When an individual Cu ad-atom on Cu(100) whose topmost layer has one in four atoms replaced by Pt is calculated with r2SCAN+rVV10 (remark: not checked against measurements; the added element's arrangement is assumed), the hopping diffusion barrier in the easiest direction is 0.606 eV and the barrier for exchange with a surface atom is 1.022 eV.
When CH$_{2}$CHCHCH$_{2}$O(a) → CH$_{2}$CHCHCHO(a) + H(a) on the Rh(211) facet is calculated with rev-vdW-DF2, the C-H distance in the transition state (breaking bond) is 1.24 Å, the magnitude of the transition state's imaginary frequency (rigid slab) is 247 cm-1, the net Bader charge on the adsorbate in the transition state is -0.42 e and the zero-point correction to the forward barrier is -0.12 eV.
We ran HSE06 on an iron atom occupying an aluminum lattice site in α-alumina (charge +1, spin 1, about C1 symmetry, nucleus: O with 3 Al at 1.88 to 2.02 Å and 1 Fe at 1.90 Å, 1.9 Å from the atom with the most spin) and found that its isotropic ¹⁷O hyperfine coupling a is -1.04 MHz, its axial ¹⁷O hyperfine coupling b (A∥ = a + 2b) is 3.91 MHz, its quadrupole coupling eQVzz/h of ¹⁷O is -4.33 MHz, its field-gradient asymmetry η is 0.65, its net spin on the atom (in its Voronoi cell) is -0.015 electrons and its net p spin on the atom (in its PAW sphere) is -0.018 electrons.
When the gas-phase reaction SiH3(Me-amd) → SiH2(Me-amd) + H (Me-amd: N,N'-dimethylacetamidinato) is calculated with r2SCAN-D4//PBE0-D3(BJ), the bond dissociation enthalpy at 298 K is 357.1 kJ/mol.
We ran r2SCAN+rVV10 on the reaction Hf(NMe2)4 → C8H23HfN4* + H* (by C-H scission; Hf(NMe2)4 = tetrakis(dimethylamido)hafnium) at a full inhibitor layer of trimethoxy(phenyl)silane (bound by SiPh(OMe)3 → SiC9H13O3* + ½ H2; 1.3 per nm²), less one molecule per cell, on bare W(110) slab (simulation cell cross-section 1.48 nm²) and found that its Bader charge of the reacting W atom at the transition state is 0.14 e, its Bader charge of the reacting C atom at the transition state is 0.16 e and its Bader charge of the reacting H atom at the transition state is -0.18 e.
When (La, Nb) co-doped monoclinic HfO$_{2}$ (P21/c) with 12.5% La and 12.5% Nb on the cation sites (stress-free, Hf$_{24}$La$_{4}$Nb$_{4}$O$_{64}$ SQS supercell, one configuration) is calculated with r2SCAN+rVV10, the effective coordination number of O is 3.2 and the mean bond length of O is 2.129 Å.
We ran LAK on r2SCAN geometries on an O atom (bonded to 1 In, 1 Ga and 2 Zn at 1.91 to 2.47 Å) in amorphous 3:1:1 indium-gallium-zinc oxide (undefected host, quenched structure no. 1) (remark: such values missed their lab check; a learned potential made the glass) and found that its quadrupole coupling C_Q of ¹⁷O is -3.25 MHz.
When the reaction N-H* + Ru(PhEt)(Et-chd) → N-Ru(Et-chd)(PhEt·H)* (Ru(PhEt)(Et-chd) = (1-ethyl-1,4-cyclohexadiene)(ethylbenzene)ruthenium) at a full inhibitor layer of acetic acid (bound by AcOH + NH2* → C2H3O2* + NH3; 4.3 per nm²) on a-Si$_{3}$N$_{4}$ with 4.3 NH$_{2}$/nm² and 4.3 NH/nm² (at a gas pressure of 10 Pa, in a 1.16 nm² simulation cell) is calculated with transition-state theory on ωB97M-V//r2SCAN+rVV10 (remark: not checked against measurements; crowded by its periodic images; its edge-sharing tetrahedra may be unusually reactive; one patch of a glass that a learned potential made; the slab has a lower form; with estimated vibrations), the log10 of the rate constant of the reaction from the adsorbed state in s⁻¹ (250 °C) is -21.2.